With PET-MAD-S 1.6 (machine-learned potential), we obtain for LiAg3Pd2H4 (Amm2) (+2% [100] uniaxial strain) an atomic volume of 11.3 Å^3/atom.
Calculations on Sr2ZrSnO6 (P4/m) ((110) biaxial strain, ε = +0.5%) with PET-OMat-S (machine-learned potential) yield an atomic volume of 14.1 Å^3/atom.